Calculated properties

- Ti₃MoW₂Se₁₂ (P6̄2m, hexagonal): DFT (LDA) (remark: doubtful: it includes the strain energy of another functional's geometry) formation energy referenced to the P6̄m2 phases of TiMoSe₄ and TiWSe₄ -0.540 meV/atom